Calculated properties

Q: What does LDA give for ordered Y2HfAs2.5P0.5 in #8 (remark: doubtful: it includes the strain energy of another functional's geometry)?
A: The formation enthalpy is -1.48 eV per atom.

Q: What does PET-OMat-S (machine-learned potential) give for the (110) surface of SrAg3Ga2 in C2/m (8.2 Å film)?
A: The surface energy σ is 0.70 J/m2.

Q: What does BEEF-vdW give for an As-on-S substitution (AsS) (site 3 of 4) in Ca2 Ge1 S4 in #4 (1/16 substitution) (remark: doubtful: it includes the strain energy of another functional's geometry)?
A: The energy of substitution is 2.34 eV.

Task: estimate the PBEsol result for the strontium zinc fluoride SrZn2F6 in #12 (remark: doubtful).
Answer: hole effective mass (harmonic mean over directions) 5.277 mₑ

Q: What does LDA give for the rubidium silver chloride Rb2AgCl7 in #12?
A: The calculated minimum direct band gap is 0.655 eV.

Task: estimate the PBEsol result for a Zn-on-Ni substitution (ZnNi) in delta-Al3Ni2 (1/12 substitution).
Answer: near-Fermi-level density of states (DOS, window half-width ≈ 0.4 eV) 0.259 states/eV per atom

Q: What does PBEsol give for the (110) surface of MgZrNi2Bi2 in I-42d (10.9 Å film)?
A: The surface energy σ is 1.31 J/m2.

Q: What does rVV10 give for the titanium tantalum tin telluride TiTaSnTe6 in #1?
A: The volume per atom is 30.6 A^3/atom.

Task: estimate the r2SCAN result for a Nb-on-Ti substitution (NbTi) in Ti-Ta-W-Al compound TiTaWAl in #216 (1/8 substitution) (remark: doubtful).
Answer: near-Fermi-level density of states (DOS, window half-width ≈ 0.4 eV) 0.709 states/eV per atom

Q: What does r2SCAN give for the (100) surface of Ca1 Mg1 P4 Si2 in #82 (6.3 Å thin film) (remark: doubtful: it includes the strain energy of another functional's geometry)?
A: The surface energy σ is 0.89 J/m2.

Task: estimate the HSE06 result for Pb substituting for In (site 2 of 2) in In2Al5As5Sb2 in Cm (1 in 6) (remark: doubtful).
Answer: calculated largest energy gap near the Fermi level 0.390 eV, net spin magnetic moment per cell 0.500 Bohr magnetons and maximum local spin moment 0.098 Bohr magnetons

Q: What does PBEsol give for a W-on-Sc substitution (WSc) in Sc2C (discandium carbide) in #164 (1/18 substitution)?
A: The energy of substitution is 0.81 eV.

Q: What does r2SCAN give for the neutral P vacancy (VP) (site 2 of 4) in manganese cobalt phosphide MnCoP6 in #12 (calculated in a cell of 32 atoms)?
A: The average outward breathing displacement of the defect's nearest neighbours is 0.099 Å and the displacement d_max of the most displaced host atom is 0.549 Å.

Q: What does PBEsol give for the titanium platinum nickel germanide Ti4Pt3NiGe4 in #115?
A: The K0 is 165 GPa.

Q: What does HISS give for a thin film exposing the (001) face of As1 Rh1 Te1 (~12 Å thick, outermost As replaced by Sb)?
A: The ionization energy is 5.31 eV.

Task: estimate the HSE06 result for a P-on-Se substitution (PSe) (next to 4 Zn) in ordered Mg0.5Zn0.5S0.5Se0.5 in #8 (11.1% P substitution) (remark: doubtful).
Answer: net spin magnetic moment per cell 1 Bohr magnetons